First-principles data

Co₂GaGe (Fm3̄m) was studied in PET-OMat-S (machine-learned potential) (remark: without LO-TO splitting), where its ω_max(Γ) equals 207 cm-1. Ta5Pt (Cmmm) (on the lattice of V5Pt) was studied in r²SCAN, where its density of electronic states g(E) within roughly 0.2 eV on either side of the Fermi level equals 0.491 states/eV per atom. 1T-VSe2 (P-3m1) (-1% uniaxial strain along [0001]) was studied in AM05+SOC, where its density of electronic states g(E) within roughly 0.2 eV on either side of the Fermi level equals 0.629 states/eV per atom, its largest local magnetic moment (spin contribution) equals 0.665 μ_B and its magnitude of the largest atomic orbital magnetic moment equals 0.006 μ_B. ZrAg2 (I4/mmm) (on the lattice of YAg2) was studied in optB88-vdW (remark: without LO-TO splitting), where its ω_max(Γ) equals 144 cm-1. Within rSCAN, HfPd₂Pt (P4/mmm) (remark: doubtful: it includes the strain energy of another functional's geometry) is found to have a mixing energy relative to HfPd₃ and HfPt₃ in the Pm3̄m structure of -24.70 meV/atom. Within DFT-LDA, Mg₄CoNiO₆ (C2/m) (remark: doubtful: it includes the strain energy of another functional's geometry) is found to have a mixing energy relative to Mg₂NiO₃ and Mg₂CoO₃ in the P3̄m1 structure of 10.04 meV/atom. MgCdO2 (R3m) (at 2 GPa) was studied in DFT-LDA (remark: doubtful), where its ε∞ (isotropic average) equals 4.668 and its directionally averaged long-wavelength refractive index equals 2.161. Within r²SCAN+D3(BJ), BiSb₃S₄Te₂ (Cm) is found to have an average distance d_avg from Te to the 3 nearest atoms of 2.943 angstrom. Within PET-OMat-S (machine-learned potential), Sr₂Zn₂In₂GaSn₃ (C2) is found to have a B0 of 40 GPa. Ta₅Nb (P4/mmm) was studied in MACE-MPA-0 (machine-learned potential), where its c44 equals 26.93 GPa, its Poisson's ratio (Hill) equals 0.427, its longitudinal sound speed in the polycrystalline material equals 3.929 km s⁻¹, its shear sound speed (polycrystalline) equals 1.405 km s⁻¹ and its elastic-constant Debye temperature TD equals 180.3 K. Within GGA-PBEsol, Pd₂CuAl₃ (P3̄m1) is found to have a density of electronic states g(E) within roughly 0.2 eV on either side of the Fermi level of 0.214 states/eV per atom. Within r²SCAN, CsInW₂O₈ (P3̄m1) ((101̄0) in-plane biaxial strain of -3%) is found to have a strain energy per atom of 6.135 meV/atom and a mean in-plane normal stress in the tension-positive convention of -1.666 GPa. CsMgInBr₂Cl₄ (C2) was studied in LDA+U, where its volume equals 31.2 A^3/atom. ScVN₂ (R3̄m) was studied in r²SCAN (remark: without LO-TO splitting), where its ω_max(Γ) equals 660 cm-1. Within MACE-MPA-0 (machine-learned potential), SrRhGa (P4/nmm) ((001) in-plane biaxial strain of +0.75%) is found to have a frequency of the lowest Γ-point optical mode (negative values denote imaginary frequencies) of 85.71 cm-1. Within GGA-PBEsol, LaYO₃ (C2/m) is found to have a volume of 14.7 A^3/atom.